Calculations on monoclinic Br3Er (space group C2/m) with HSE06 hybrid DFT (remark: 4f levels left out) yield a theoretical minimum direct energy gap of 4.96 eV.

With HSE06 hybrid DFT, we obtain for orthorhombic CuHf2NaSe5 (space group Cmcm) a theoretical minimum direct energy gap of 1.30 eV, a theoretical E_g (with SOC) of 1.19 eV and a theoretical E_g^dir (with SOC) of 1.22 eV.